cubic spinel ZnGa2O4
functional: DFT-PBEsol
B0: 187 GPa
observed: bulk modulus = 233 GPa (spinel)

PbSnSTe (space group R3m)
functional: DFT-PBE
lattice parameter a: 4.379 Å
cell parameter along the c axis: 21.58 Å
D_calc: 6.750 g/cm³
mean nearest-neighbour (NN) spacing: 3.013 Å
shortest S–neighbor distance in the first coordination shell: 2.950 Å
maximum first-shell S–neighbour separation r_max: 3.044 Å

In2GaSb2Bi (space group Imm2)
functional: PET-OMat-S (machine-learned potential)
cell volume per atom: 35.6 Å3/atom

Li2ScBiS4 (space group C2/m)
functional: MS2
cell volume per atom: 19.6 Å3/atom